Simulation summary

| Formula | Symmetry | Case | Functional | Surface energy γ [J/m2] |
|---|---|---|---|---|
| Sc4TiN4 (1 0 1) surface | I4/m, No. 87 | terminated by Sc over N, Sc and N | r²SCAN | 1.91 |
| Ni7PdSi8 (-1 1 1) surface | P-1, No. 2 | terminated by NiPdSi2 over 2 Ni | r²SCAN | 1.65 |
| AgCuGeSe3 | Cc | (010) surface, ending in half a plane of Ag2Se2 over CuGe | r²SCAN | 0.37 |
| CaCo2P2 (1 0 1) surface | I4/mmm, No. 139 | terminated by P over Co | r²SCAN | 1.39 |
| C16 Zr2Ni | I4/mcm | (101) surface, ending in Zr over Ni | r²SCAN | 1.86 |
| KSbS2 (0 1 0) surface | C2/c, No. 15 | terminated by K over Sb | r²SCAN+rVV10 | 0.27 |
| beta-ZnB4O7 (0 1 0) surface | - | terminated by O over 2 B (out of B2O4), Zn, 4 O (out of B2O4) and 2 O | r²SCAN | 0.90 |
| CuSiO3 (0 0 1) surface | Pmma, No. 51 | terminated by O (out of SiO) over Si (out of SiO) and 2 O | r²SCAN+rVV10 | 0.31 |